DFT results

bare Mo(110), band of the rock of CH3 bonded to C (mixed with the skeletal bend at CH bonded to two C and N; the 7th highest in wavenumber of 8 such; one mode per cell) at the reacting site after the step SiH3(NiPr2) → SiH3* + NiPr2*, 1.1 nm² cell / r2SCAN+rVV10 (remark: not checked against measurements; the product may have lower forms) / surface-normal component of the infrared intensity per cell 0.9 km/mol
reaction Al(CH3)3* → Al(CH3)2* + CH3* on Al-terminated RuAl(100) precovered with 1.9 chd per nm², 1.61 nm² cell, chd: 1,3-cyclohexadiene / optB88-vdW//rev-vdW-DF2 (remark: the same calculation in rev-vdW-DF2 missed its lab check on clean surfaces' barriers; the clean surface's cell may differ in width) / change in transition-state energy from the clean surface, with both energies relative to the gas -0.17 eV